Computed values

Compound & Symmetry & System & Functional & Remark & Result \\
\hline
shorted parallel-plate capacitor made of (0001)-oriented WZ Zn0.67Mg0.33O and (111)-oriented, tantalum-terminated TaN electrodes & - & film thickness 8 cation layers, ordered zigzag chains of the minor cation, B1-TaN constrained to the film's in-plane lattice, one domain & PBEsol on r²SCAN+rVV10 geometries & the same calculation in HSE06 missed its lab check; an interface reacted; carriers spilled into the film in r2SCAN+rVV10, so barriers and fields reflect a pinned band edge, not the interface & n-type SBH (polarization away from the interface) -0.22 eV; electron barrier Φe at the interface with positive bound polarization charge -0.64 eV; hole injection barrier at the electrode from which the polarization points away 1.85 eV; hole barrier height for polarization directed toward the interface 2.27 eV \\
hexagonal Hf2PbC & P6_3/mmc & geometry optimized at the r²SCAN level & HSE06 & - & ballistic-limit conductance per cross-sectional area, current crossing the (0001) plane 0.263 ×10¹⁵ S/m²; ballistic-limit conductance per cross-sectional area, current crossing the (10-10) plane 0.663 ×10¹⁵ S/m²; ballistic-limit conductance per cross-sectional area, current crossing the (11-20) plane 0.667 ×10¹⁵ S/m²; ballistic-limit conductance per cross-sectional area, current crossing the (10-11) plane 0.657 ×10¹⁵ S/m² \\
Cu substituting for Rh at the Σ5 (310)[001] symmetric tilt grain boundary in CsCl-type RhAl & - & substituting for Rh 2.1 Å from the boundary plane, one solute atom per 0.84 nm² & r2SCAN & not checked against measurements & ΔE_seg from a substitutional site in bulk RhAl (negative = attractive) -0.35 eV \\
an isolated pair of neutral B and Xe atoms & - & lowest electronic state found & scalar-relativistic r²SCAN & - & HOMO energy at 1.6 Å -3.81 eV; HOMO energy at 1.8 Å -3.68 eV; HOMO energy at 2 Å -3.69 eV; HOMO energy at 2.2 Å -3.77 eV; HOMO energy at 2.4 Å -3.89 eV; HOMO energy at 2.6 Å -4.03 eV \\
ZnO & - & Sb_Zn, charge state +3 & HSE06 & - & shortest Sb–O distance around Sb (×4) 1.89 Å; spring constant along the Sb–O axis for each of the 4 nearest O atoms 23.4 eV/Å² \\
surface formed by adsorbing HF on bare GaN(10-10) at an areal density of 4.1 nm⁻² & - & reaction HF(g) → HF(surface, split or whole), surface unit cell of 0.99 nm² & r²SCAN+rVV10 & not checked against measurements & mean differential reaction energy over the range from zero to this coverage -2.94 eV; ΔEr averaged over the coverage interval starting at 3.0 nm⁻² and ending at this coverage -3.08 eV \\
hexagonal Si3N4 & P6_3/m & structure type β-Si3N4, tensile axis ∥ [2-1-13], other σij = 0 & r2SCAN & this method missed its lab check & ideal strength in tension (first peak of the true stress vs. strain curve) 49.0 GPa; theoretical strength as a fraction of the modulus of elasticity E 0.156 \\
amorphous oxide with a metal composition of In:Ga:Zn = 1:4:1 & - & O atom (bonded to 1 In and 2 Ga; 2.94 Å from the defect) at an O vacancy (charge +2; the missing O was bonded to 3 Ga; nearest metals Ga at 1.8 Å, Ga at 2.1 Å, Ga at 2.3 Å, In at 2.8 Å and Ga at 3.3 Å) & LAK on r²SCAN geometries & such values missed their lab check; a learned potential made the glass; includes a lasting rearrangement of the glass & ¹⁷O quadrupolar coupling constant C_Q 5.48 MHz \\
tetragonal BaPd2Sb2 & I4/mmm & geometry optimized at the r²SCAN level & HSE06 + Boltzmann transport with a constant mean free path & not checked against measurements; without dispersion, so weakly bound layers or chains may lie too far apart & transverse orbital magnetoresistance ratio averaged over three axes for field times mean free path of 100 T nm 0.74 %; transverse orbital magnetoresistance ratio averaged over three axes for field times mean free path of 1000 T nm 24 %; relative resistivity change from orbital motion in a longitudinal magnetic field, averaged over three axes at Bℓ = 100 T nm 0.18 %; relative resistivity change from orbital motion in a longitudinal magnetic field, averaged over three axes at Bℓ = 1000 T nm 7.4 % \\
rhombohedral AlF3 & - & Co_Al & DD-RSH-CAM & this method missed its lab check on levels & FWHM at room temperature of the luminescence from hole capture by a centre of charge -1 0.92 eV \\
near-interface W_Ga plus H in an a-Al2O3/a-InGa3Zn2O8 stack & - & z = 0.6 Å into amorphous InGa3Zn2O8, with z = 0 at interface 1 & r2SCAN & one site in one model; includes a wider rearrangement of the stack; the passivant doesn't stay bonded at the defect; binding against interstitial H probably comes from the glass's unlike sites, not an attraction; an unsure charge correction; not checked against measurements & EB, positive when bound, relative to interstitial H 5.5 Å deep in amorphous InGa3Zn2O8, EF at the centre of the amorphous InGa3Zn2O8 gap 1.49 eV \\
amorphous In-Zn oxide (In:Zn = 1:1) & - & In atom (bonded to 6 O; 3.94 Å from the defect) at an O vacancy holding one H (charge +1; as H on metal; the missing O was bonded to 1 In and 3 Zn; nearest metals Zn at 1.7 Å, In at 2.2 Å, Zn at 2.4 Å, Zn at 2.5 Å and In at 3.3 Å) & LAK on r²SCAN geometries & such values missed their lab check, which had only other elements; a learned potential made the glass; the sign means little, as η is near 1 & C_Q (e²qQ/h) of ¹¹⁵In -116 MHz \\
the gas-phase dissociative electron attachment e⁻ + BEtCl → BCl⁻ + C2H5 & - & - & ωB97M-V//ωB97X-D3(BJ) & not checked against measurements & thermochemical threshold at 0 K 2.66 eV \\
CCCCC(ads) on Rh(111) & - & - & optB88-vdW//rev-vdW-DF2 & the same calculation in rev-vdW-DF2 missed its lab check & formation energy referenced to gas-phase CH4 and H2 8.68 eV \\
Mo & Im-3m & randomly placed interstitial O atoms, 6.0 per 100 lattice sites & r²SCAN on PBEsol geometries & not fully relaxed & density of states at the Fermi level 0.60 states/(eV atom) \\
H-containing amorphous SiOCN (11 at.% H, simulated as Si40O40N18C10H14) & - & reaction Si-N + H2 → Si-H + H-N of one molecule with one Si-N bond, at one 1.74 Å bond picked for a low transition state, with the attacked Si bonded to 1 O, 1 N and 2 C, and the leaving N to 1 H and 2 Si at angles of 113° and 121° to the bond & PBE0-D3(BJ) on r²SCAN+rVV10 geometries & the glass is a bond-switching model & calculated Eg (Γ point, unreacted cell without the molecule) 6.67 eV; calculated HOMO–LUMO gap of the reactant-complex cell at Γ 6.75 eV; calculated product-state energy gap of the cell at the Gamma point 6.59 eV \\
zero-bias MIM junction of FE Hf0.5Zr0.5O2(111) (Pca2_1) with Ru(0001) on both sides & - & 6 cation planes thick, ordered alloy, at +1% biaxial strain, hcp Ru strained to fit the film, abrupt single-domain model, polarization counted from cubic fluorite & LDA on r²SCAN+rVV10 geometries & the same calculation in r2SCAN+rVV10 missed its lab check; includes any change in the interface's bonding & ferroelectric modulation of the electron barrier height (polarisation away from minus towards the electrode) -0.18 eV \\
loss of NH2 from gas-phase BH(NH2)⁺ to form BH⁺ & - & - & ωB97M-V//ωB97X-D3(BJ) & not checked against measurements & energy of dissociation at 0 K 7.97 eV \\
amorphous oxide with a metal composition of In:Ga:Zn = 5:1:3 & - & In atom (with a share of the trapped electrons; neighbours O at 2.08, 2.22, 2.28 and 2.59 Å; nearest metal In at 2.84 Å; 2.0 Å from the defect) at an O vacancy (charge 0; the missing O was bonded to 3 In and 1 Ga; nearest metals In at 2.0 Å, In at 2.1 Å, In at 2.3 Å, Ga at 2.6 Å and In at 3.5 Å) & r2SCAN & not checked against measurements; a learned potential made the glass; it may ionize in a larger cell; with the core hole its sign may differ & ΔEB(In 1s, initial state) with respect to the pristine-film In average 0.37 eV; defect-induced initial-state shift in the In 1s binding energy of the same atom 0.44 eV \\
hydroxylated α-Al2O3(0001), with 15.3 bridging OH per nm² & - & band of the Hf-Cl stretch of Cl bonded to Hf (one mode per cell) at the reacting site after the step O-H* + O-HfCl3* → (O)2HfCl2* + HCl (earlier: HfCl4 binds at O-H and loses Cl as HCl), 1.4 nm² cell & r²SCAN+rVV10 & not checked against measurements; the product may have lower forms; less sure, as it couples to atoms that were held & per-cell infrared absorption intensity for light polarized normal to the surface 12 km/mol \\
amorphous TiO2 with 4.1×10¹⁴ OH/cm² & - & reaction OH* + BuSH → SBu* + H2O (BuSH = butanethiol), 1.46 nm² slab cell, gas phase at 10 Pa & transition-state theory on r²SCAN+rVV10 & this method missed its lab check on sticking probabilities; one patch of a glass that a learned potential made & Arrhenius Ea of the reaction from the adsorbed state at 250 °C 0.26 eV; log10 of the attempt frequency for reaction from the adsorbed state in s⁻¹ at 250 °C 11.8; log10 of the rate constant from the adsorbed state in s⁻¹ at 250 °C 9.3; log10 of the reaction probability at 250 °C -2.3 \\
H3PO4 + SiH3(OH) → H2O + P(O)(OH)2(OSiH3) (in water) & - & in pure water, 1 M undissociated molecules, continuum solvation only & ωB97M-V/C-PCM//B3LYP-D4 & checked against only a few measurements & free-energy change ΔG from reactants to products at 25 °C 3.6 kJ mol⁻¹ \\
reaction Co(iPr-dad)2(g) + 3/2 Si2Cl6(g) → CoSi(s) + 2 SiCl2(g) + 2 CH3CN(g) + 3/2 C2H4(g) + 9/2 C2H2(g) + 5 HCl(g) + 2 NH3(g) & - & iPr-dad: 1,4-diisopropyl-1,4-diazabutadiene & ωB97M(2) with measured sublimation enthalpies and rev-vdW-DF2's formation energy of the solid & the same calculation in ωB97M-V missed its lab check & ΔrH(298 K) 18.06 eV \\
amorphous indium-zinc oxide (1:5 In:Zn) & - & O atom (bonded to 1 In and 3 Zn at 1.91 to 2.16 Å), quenched, defect-free, sample ID 2 & r2SCAN & such values missed their lab check; a learned potential made the glass & ¹⁷O quadrupolar coupling constant C_Q -1.64 MHz; electric-field-gradient (EFG) asymmetry η 0.65 \\